Computed values

We ran r2SCAN ΔSCF on r2SCAN+rVV10 geometries on an N atom (in F2N; bonded to 2 F, and to N of the surface) of reacted NF3 (split into F2N (on N) and F (on Hf)) on aminated monoclinic HfO2(001), with 3.8 bridging NH2 and 3.8 bridging OH per nm² (coverage 0.95 per nm²) (remark: not checked against measurements; the surface is metastable, as it has a lower form; other products may be lower) and found that its initial-state contribution to the nitrogen 1s chemical shift from nitrogen with 3 bonded fluorine neighbours in NF₃ vapour is -2.17 eV. We ran harmonic transition-state theory on r2SCAN+rVV10//rev-vdW-DF2 on HCHO* → CH₂* + O* on Ru(0001) precovered with 2.9 CH₂CHCH₂/nm² (simulation cell of 1.02 nm² in the surface plane) (remark: the same calculation in rev-vdW-DF2 missed its lab check on clean surfaces' barriers; any barrier to entering the layer is left out) and found that its log10 of the reactive sticking coefficient at 300 °C, neglecting site blocking by the layer is 0.0. We ran LAK on r2SCAN geometries on a Ga atom (bonded to 5 O; 3.30 Å from the defect) at interstitial H (charge +1; as a hydroxyl; nearest metals Ga at 2.4 Å, Zn at 2.5 Å, In at 2.9 Å, Zn at 3.0 Å and Ga at 3.3 Å) in amorphous InGaZnO4 (cooled at 3 K/ps) (remark: such values missed their lab check; a learned potential made the glass) and found that its ⁷¹Ga quadrupole coupling constant (C_Q) is 17.6 MHz. We ran harmonic transition-state theory on r2SCAN+rVV10//rev-vdW-DF2 on the reaction Ir(MeCp)(cod)* → Ir(cyclo[CH2CH2CHCHCH2CHCHCH])(MeCp)* + H* on Ir(100) (cod: 1,5-cyclooctadiene) (remark: the same calculation in rev-vdW-DF2 missed its lab check on barriers) and found that its 200 °C forward rate constant, log10(k/s⁻¹) is 8.0, its 300 °C forward rate constant, log10(k/s⁻¹) is 8.9, its 400 °C forward rate constant, log10(k/s⁻¹) is 9.5 and its log10 of the probability of reaction per surface impingement from the gas at 300 °C is 0.0. We ran r²SCAN on tantalum silicide (TaSi₂) (P6₂22) (C40 phase, under uniaxial tensile stress along [0001]) and found that its ΔV/V0 at 15% tensile strain is 9.6 %. We ran ωB97M-V/C-PCM//B3LYP-D4 on Si-N bond breaking by H₂F₃⁻ (aqueous, SiO_xN_y cluster model Si(OSiH₃)₂(NH₂)-NHSiH₃) (microsolvated by 3 extra waters, 1 mol/L etchant, associative route) (remark: this method missed its lab check; in ωB97M-V/SMD it lies below a neighboring minimum, so is no barrier from that side) and found that its ΔG of TS2 vs. separated reactants (H transfer, 25 °C) is 2.3 kJ mol⁻¹. When the Y_Al-F_O complex in alpha-Al₂O₃ (charge 0, spin 1/2, about C1 symmetry, nucleus: Al with 5 O at 1.78 to 2.11 Å, 2.73 Å from the atom with the most spin) is calculated with r2SCAN on HSE06 geometries (remark: this charge is never the stable one; the isotropic part lacks core polarization), the isotropic component of the aluminum-27 hyperfine interaction is 718 MHz and the axial part b of the aluminum-27 hyperfine interaction (A∥ = A_iso + 2b) is 32.8 MHz. We ran r²SCAN on the N_O-Mg_Al complex in rhombohedral LaAlO₃ (R3̄c) (defect charge +4, C1 point symmetry) and found that its mean N–O distance (defect N to 2 O neighbours) is 1.293 angstrom, its mean Mg–O distance (defect Mg to 4 O neighbours) is 1.924 angstrom and its total magnetic moment (spin contribution) is 0 μB. We ran rev-vdW-DF2 on the band of the rock of CH3 bonded to C (mixed with the wag of CH2 bonded to C and Zn; C-C stretch of CH3 bonded to C; the lower in wavenumber of 2 such; one mode per cell) at the reacting site after the step O-SiMe3* + ZnEt2 → O-ZnEt* + SiMe3Et (earlier: SiMe3(NMe2) binds at O-H and loses NMe2 as HNMe2) on SiO₂(101) (α-cristobalite, 4.9 single silanols/nm²) (lateral cell size 1.6 nm²) (remark: such values missed their lab check in r2SCAN+rVV10; the product may have lower forms) and found that its harmonic normal-mode frequency is 945 cm-1. When a Ga atom (bonded to 4 O; 1.99 Å from the defect) at an O vacancy (charge 0; the missing O was bonded to 2 In and 1 Ga; nearest metals In at 1.7 Å, In at 1.9 Å, Ga at 2.0 Å, In at 3.6 Å and In at 3.8 Å) in amorphous indium gallium oxide with an atomic In:Ga ratio of 2:1 is calculated with LAK on r2SCAN geometries (remark: such values missed their lab check; a learned potential made the glass), the ⁷¹Ga quadrupole coupling constant (C_Q) is 22.8 MHz. We ran r2SCAN+rVV10 on Li/Ga co-substituted ZnO in the layered hexagonal phase, kept flat, with cation-site fractions of 16.7% and 16.7%, respectively (0 GPa, Zn₃₂Li₈Ga₈O₄₈ quasirandom supercell, single configuration) and found that its Zn effective coordination number is 4.4, its average first-shell bond length of Zn is 2.016 angstrom, its Li effective coordination number is 4.3, its average first-shell bond length of Li is 2.028 angstrom, its Ga effective coordination number is 4.4 and its average first-shell bond length of Ga is 1.913 angstrom. When Pb on C's site in Si2CN4 (Aea2) is calculated with HSE06 (remark: a further charge may be stable), the most positive stable charge state is 1 e.